Simulation summary

Mo (space group Im-3m), nickel replacing molybdenum at the pure edge (1/2)⟨111⟩ dislocation, b = 1/2⟨111⟩, line direction ⟨112⟩, slip plane (110), defect spacing of 7.7 Å along the line by RPBE on PBEsol geometries (remark: the same calculation in r2SCAN missed its lab check in other metals) -> binding energy to the dislocation (positive = attractive) 1.36 eV
gas-phase dissociative ionization e⁻ + CNMe → NMe + C⁺ + 2 e⁻, parent molecule: methyl isocyanide by B2GP-PLYP-D3(BJ)//ωB97X-D3(BJ) (remark: this method's mean absolute error is over its lab check's limit) -> thermodynamic energy threshold E_thr at 0 K 20.02 eV